Computed values

1. aqueous cleavage of the Sn-O bond of Sn(CH3)(OH)2-OSn(OH)2CH3 (a cluster model of a tin-oxo resist) by Cl⁻, plus 3 explicit H2O, etchant conc. 1 M, route beginning with attachment of the incoming group to the metal: ωB97M-V/C-PCM//B3LYP-D4 (remark: this method missed its lab check; the change with temperature is unreliable; the metal has fewer neighbors than in many solids, so may react far more easily than its film; the metal may hold too few waters; ωB97M-V's barriers on metals are below measured ones; forms with a further bridge, which can be much lower, were left out) log10 of the Eyring rate per bond in s⁻¹ (80 °C, 1 mol/L of etchant) 7.7